DFT results

PdRh₃ [P4/mmm], iridium on the rhodium site (Ir_Rh) (next to 12 Rh), 1/24 substitution by r2SCAN+SOC (remark: doubtful: it includes the strain energy of another functional's geometry) -> substitution energy -0.21 eV
Pd₂PtMg [P4/mmm], copper on the palladium site (Cu_Pd), 1/16 substitution by mBEEF (remark: doubtful: it includes the strain energy of another functional's geometry) -> substitution energy 0.13 eV
In₈PAs₇ [Cm], selenium on the arsenic site (Se_As) (site 4 of 7), 1/21 substitution by r2SCAN (remark: doubtful) -> substitution energy -0.02 eV
MgCu5 [P6/mmm], Zn substituting for Mg, 1 in 6 by MS-B86bl (remark: doubtful: it includes the strain energy of another functional's geometry) -> substitution energy 0.96 eV
double perovskite strontium aluminum niobate, calcium on the niobium site (Ca_Nb), 1/4 substitution by r2SCAN -> substitution energy 8.94 eV
InGa5Se2S4 [Cm], Br substituting for Se (site 2 of 2), 1 in 6 by r2SCAN+D4 (remark: doubtful: it includes the strain energy of another functional's geometry) -> substitution energy 1.53 eV
α-W₂La₂O₉, titanium on the lanthanum site (Ti_La) (site 1 of 2), 1/4 substitution by PBEsol -> substitution energy 4.41 eV
Ga₄InNAs₄ [R3m], aluminum on the gallium site (Al_Ga) (site 1 of 4), 1/16 substitution by AM05 (remark: doubtful: it includes the strain energy of another functional's geometry) -> substitution energy -0.15 eV